Computed values

1. amorphous Ga-Zn oxide (Ga:Zn = 2:1), Ga atom (bonded to 5 O at 1.84 to 2.19 Å), defect-free, quenched sample 1: LAK on r²SCAN geometries (remark: such values missed their lab check; a learned potential made the glass; the sign means little, as η is near 1) gallium-71 quadrupolar coupling C_Q 15.4 MHz
2. amorphous Ga-Zn oxide (Ga:Zn = 5:1), Ga atom (bonded to 4 O; 3.68 Å from the defect) at interstitial H (charge -1; as H on metal; nearest metals Ga at 1.5 Å, Ga at 2.0 Å, Ga at 3.2 Å, Zn at 3.3 Å and Ga at 3.6 Å): LAK on r²SCAN geometries (remark: such values missed their lab check; a learned potential made the glass; usually not the lowest form at this charge; includes a lasting rearrangement of the glass) gallium-71 quadrupolar coupling C_Q 22.2 MHz
3. amorphous InGaZnO4 (cooled at 3 K/ps), Ga atom (bonded to 5 O; 3.65 Å from the defect) at interstitial H (charge +1; as a hydroxyl; nearest metals Zn at 2.4 Å, In at 2.6 Å, In at 2.7 Å, In at 2.8 Å and In at 2.8 Å): HSE06 on r²SCAN geometries (remark: such values missed their lab check; a learned potential made the glass) gallium-71 quadrupolar coupling C_Q 16.8 MHz
4. non-crystalline In–Ga–Zn oxide with [In]:[Ga]:[Zn] = 1:4:1, Ga atom (bonded to 4 O; to 5 O without the defect; 2.12 Å from the defect) at an O vacancy (charge 0; the missing O was bonded to 3 Ga; nearest metals Ga at 1.4 Å, Ga at 1.6 Å, Ga at 2.1 Å, Ga at 2.8 Å and Ga at 3.4 Å): HSE06 on r²SCAN geometries (remark: such values missed their lab check; a learned potential made the glass) gallium-71 quadrupolar coupling C_Q -23.4 MHz
5. am-Ga2O3, Ga atom (bonded to 6 O at 1.90 to 2.10 Å), melt-quench model no. 3, without defects: r2SCAN (remark: such values missed their lab check; a learned potential made the glass) gallium-71 quadrupolar coupling C_Q -13.8 MHz, quadrupole asymmetry parameter η 0.34
6. non-crystalline In–Ga–Zn oxide with [In]:[Ga]:[Zn] = 1:2:1, Ga atom (bonded to 5 O; 3.45 Å from the defect) at an O vacancy (charge 0; the missing O was bonded to 1 In and 2 Ga; nearest metals Ga at 1.4 Å, In at 1.7 Å, Ga at 2.9 Å, Zn at 3.3 Å and Ga at 3.4 Å): HSE06 on r²SCAN geometries (remark: such values missed their lab check; a learned potential made the glass) gallium-71 quadrupolar coupling C_Q 9.5 MHz
7. amorphous In-Ga mixed oxide with a molar In-to-Ga ratio of 1:1, Ga atom (bonded to 4 O at 1.81 to 1.85 Å), melt-quench model no. 3, without defects: r²SCAN with semicore states (remark: such values missed their lab check; a learned potential made the glass; the sign means little, as η is near 1) gallium-71 quadrupolar coupling C_Q -6.1 MHz
8. amorphous In-Ga oxide (In:Ga = 1:5), Ga atom (bonded to 6 O at 1.88 to 2.07 Å), defect-free, quenched sample 1: r²SCAN with semicore states (remark: such values missed their lab check; a learned potential made the glass) gallium-71 quadrupolar coupling C_Q -10.4 MHz